Calculated properties

## Y2InP (11-20) surface (R-3m), 7.7 Å thick layer
WC results
work function Φ: 3.11 eV

## Ca5Zn3 (Fmmm), Ni substituting for Zn (8-fold site), 1 in 12
r²SCAN+rVV10 results
density of states within about 0.4 eV of the Fermi energy: 0.780 states/eV per atom